Simulation summary

Crystal	Symmetry	Theory	Result
Cs<sub>4</sub>HF<sub>2</sub>Br	Pmmm, orthorhombic	HSE	mean F–neighbor distance (6 nearest neighbors) 3.278 angstrom
Fr6H2BrF3	Cm	HSE	mean F–neighbor distance (6 nearest neighbors) 3.222 angstrom; mean Br–neighbor distance (6 nearest neighbors) 3.579 angstrom